r2SCAN+SOC predicts that As_Al^0 (next to 1 As and 3 Sb) in ordered In0.5Al0.5As0.375Sb0.625 (space group Cm, No. 8) (32-atom host supercell, chemical potentials taken from the elemental phases) (remark: doubtful: it includes the strain energy of another functional's geometry) has a formation enthalpy of 1.88 eV.
mBEEF gives a neutral O vacancy (site 4 of 14) in α-Y2Si2O7 (space group P-1) (44-atom cell, from the pure elements) a formation enthalpy of 6.30 eV.
MACE-MPA-0 (machine-learned potential) gives a neutral Ir vacancy (next to 4 Co and 8 Ir) in Ir3Co (space group Pmmm) (32-atom cell, Ir-rich) a formation enthalpy of 2.07 eV.
PET-MAD-S 1.6 (machine-learned potential) predicts that He_i^0 in YPdAs (space group P4/nmm, No. 129) (24-atom host supercell, chemical potentials taken from the elemental phases) has a formation enthalpy of 1.43 eV.
r2SCAN+rVV10 gives V_Mo^0 in Zr2MoCu (space group Fm-3m, No. 225) (32-atom host supercell, chemical potentials taken from the elemental phases) a formation enthalpy of 0.64 eV.
r²SCAN gives O_i^0 in ScMnRh6 (space group Pmmm, No. 47) (32-atom host supercell, chemical potentials taken from the elemental phases) a formation enthalpy of -1.40 eV.
GGA-PBEsol predicts that V_Ba^0 in BaPtAl2 (space group Cmcm, No. 63) (32-atom host supercell, chemical potentials taken from the elemental phases) has a formation enthalpy of 2.58 eV.
DFT-LDA gives Al_As^0 (site 5 of 6) in Ga2AlAs3 (space group P3m1, No. 156) (36-atom host supercell, chemical potentials taken from the elemental phases) (remark: doubtful: it includes the strain energy of another functional's geometry) a formation enthalpy of 2.26 eV.